crystal	space group	case	theory	energy of formation [eV]
Ba3NbTi2O9	P-3m1	neutral Ti vacancy, 30-atom cell, from the pure elements	PBEsol	10.24